First-principles data

With PBE, we obtain for the (11-20) face of lanthanum lutetium oxide LaLuO3 (space group P3m1) (3.8 Å thick film) a mean nearest-neighbour (NN) spacing of 2.145 angstrom, a film thickness measured between the outermost atomic centers of 2.624 angstrom and a shortest nearest-neighbor distance of 2.098 angstrom.
With PBEsol, we obtain for a (100)-oriented film of In (approximately 8 Å thick, with Ag on the outermost In sites) a mean nearest-neighbour (NN) spacing of 2.795 angstrom, a height difference Δz between the highest and lowest atoms of 5.506 angstrom and a nearest-neighbour separation between a substitutional atom and the host film of 2.753 angstrom.
Calculations on the (11-20) face of scandium indium nitride ScInN2 (space group R-3m) (6.6 Å thick film) with PBE yield a mean nearest-neighbour (NN) spacing of 2.130 angstrom, a film thickness measured between the outermost atomic centers of 4.801 angstrom and a shortest nearest-neighbor distance of 2.070 angstrom.
Calculations on the (110) face of clausthalite (PbSe) (8.7 Å thick film) with PBEsol yield a mean nearest-neighbour (NN) spacing of 2.854 angstrom, a film thickness measured between the outermost atomic centers of 6.367 angstrom and a shortest nearest-neighbor distance of 2.849 angstrom.
With PBEsol, we obtain for the (100) surface of Sc3AlN4 (space group I4/mmm) (11.0 Å film) a mean nearest-neighbour (NN) spacing of 2.110 angstrom, a film thickness measured between the outermost atomic centers of 8.821 angstrom and a shortest nearest-neighbor distance of 2.022 angstrom.
Calculations on the (110) face of intermetallic CoAgAl2 (space group P4mm) (6.8 Å thick film) with PBEsol yield a mean nearest-neighbour (NN) spacing of 2.465 angstrom, a film thickness measured between the outermost atomic centers of 4.829 angstrom and a shortest nearest-neighbor distance of 2.301 angstrom.
With PBE, we obtain for the (11-20) surface of ZnSiN2 (space group R-3m) (4.3 Å film) a mean nearest-neighbour (NN) spacing of 1.937 angstrom, a film thickness measured between the outermost atomic centers of 3.087 angstrom and a shortest nearest-neighbor distance of 1.836 angstrom.
With PBE, we obtain for the (110) face of molybdenum nitride MoN (space group I4/mmm) (4.0 Å thick film) a mean nearest-neighbour (NN) spacing of 1.968 angstrom, a film thickness measured between the outermost atomic centers of 2.107 angstrom and a shortest nearest-neighbor distance of 1.968 angstrom.
Calculations on the (11-20) surface of NbP (space group P-6m2) (9.9 Å film) with PBEsol yield a mean nearest-neighbour (NN) spacing of 2.482 angstrom, a film thickness measured between the outermost atomic centers of 8.190 angstrom and a shortest nearest-neighbor distance of 2.433 angstrom.
With PBEsol, we obtain for a nanosheet of tin magnesium cadmium oxide Sn4Mg3CdO8 a mean nearest-neighbour (NN) spacing of 2.050 angstrom, a height difference Δz between the highest and lowest atoms of 1.857 angstrom, a cell parameter a of 7.878 angstrom, a mean bond length at the Cd site for 4-fold coordination of 2.162 angstrom and a mean bond length at the Mg site for 4-fold coordination of 1.983 angstrom.
With PBEsol, we obtain for the (110) face of Pb2 S1 Se1 (space group P2/m) (7.4 Å thick film) a mean nearest-neighbour (NN) spacing of 2.740 angstrom, a film thickness measured between the outermost atomic centers of 6.562 angstrom and a shortest nearest-neighbor distance of 2.672 angstrom.
Calculations on a (110)-oriented film of lanthanum carbide LaC2 (approximately 14 Å thick, with Sr on the outermost La sites) with PBE yield a mean nearest-neighbour (NN) spacing of 1.736 angstrom, a height difference Δz between the highest and lowest atoms of 11.31 angstrom and a nearest-neighbour separation between a substitutional atom and the host film of 2.657 angstrom.
Calculations on a nanosheet of Se3 Te1 W2 (space group Pmn2_1) (layer number N = 1) with rev-vdW-DF2 yield a mean nearest-neighbour (NN) spacing of 2.574 angstrom, a height difference Δz between the highest and lowest atoms of 3.582 angstrom, a cell parameter a of 3.358 angstrom and a unit-cell parameter b of 5.803 angstrom.
With r2SCAN, we obtain for the (110) face of thortveitite-type Zn2V2O7 (15.1 Å thick film) a mean nearest-neighbour (NN) spacing of 1.768 angstrom, a film thickness measured between the outermost atomic centers of 14.43 angstrom and a shortest nearest-neighbor distance of 1.693 angstrom.
With r2SCAN, we obtain for the (010) face of hafnium tantalum niobium carbide HfTaNbC3 (space group Imm2) (4.5 Å thick film) a mean nearest-neighbour (NN) spacing of 2.166 angstrom, a film thickness measured between the outermost atomic centers of 2.304 angstrom and a shortest nearest-neighbor distance of 2.113 angstrom.
With PBE, we obtain for the (11-20) surface of NaCaLaI6 (space group P312) (7.9 Å film) a mean nearest-neighbour (NN) spacing of 3.063 angstrom, a film thickness measured between the outermost atomic centers of 7.425 angstrom and a shortest nearest-neighbor distance of 2.958 angstrom.
With PBEsol, we obtain for the (100) surface of Ga2AlNAs2 (space group Imm2) (7.4 Å film) a mean nearest-neighbour (NN) spacing of 2.164 angstrom, a film thickness measured between the outermost atomic centers of 6.340 angstrom and a shortest nearest-neighbor distance of 1.851 angstrom.
Calculations on the (110) face of chalcopyrite CuInSe2 (space group I-42d) (6.1 Å thick film) with PBEsol yield a mean nearest-neighbour (NN) spacing of 2.400 angstrom, a film thickness measured between the outermost atomic centers of 4.495 angstrom and a shortest nearest-neighbor distance of 2.321 angstrom.
Calculations on the (001) face of intermetallic ScZn2 (space group I4_1/amd) (11.8 Å thick film) with PBE yield a mean nearest-neighbour (NN) spacing of 2.730 angstrom, a film thickness measured between the outermost atomic centers of 9.629 angstrom and a shortest nearest-neighbor distance of 2.650 angstrom.
With PBEsol, we obtain for the (110) surface of full-Heusler Co2ZrGa (space group Fm-3m) (8.5 Å film) a mean nearest-neighbour (NN) spacing of 2.499 angstrom, a film thickness measured between the outermost atomic centers of 6.490 angstrom and a shortest nearest-neighbor distance of 2.428 angstrom.
With PBE, we obtain for the (100) face of tetragonal SrHfO3 (8.7 Å thick film) a mean nearest-neighbour (NN) spacing of 2.127 angstrom, a film thickness measured between the outermost atomic centers of 7.730 angstrom and a shortest nearest-neighbor distance of 1.942 angstrom.
With PBE, we obtain for the (10-10) face of wurtzite InSb (8.1 Å thick film) a mean nearest-neighbour (NN) spacing of 2.834 angstrom, a film thickness measured between the outermost atomic centers of 6.073 angstrom and a shortest nearest-neighbor distance of 2.798 angstrom.
With PBEsol, we obtain for the (11-20) face of cadmium mercury zinc sulfide CdHgZnS3 (space group P3m1) (4.0 Å thick film) a mean nearest-neighbour (NN) spacing of 2.352 angstrom, a film thickness measured between the outermost atomic centers of 2.591 angstrom and a shortest nearest-neighbor distance of 2.243 angstrom.
Calculations on the (110) face of intermetallic AgCdIn (space group Fmmm) (7.0 Å thick film) with LDA yield a mean nearest-neighbour (NN) spacing of 2.795 angstrom, a film thickness measured between the outermost atomic centers of 5.679 angstrom and a shortest nearest-neighbor distance of 2.705 angstrom.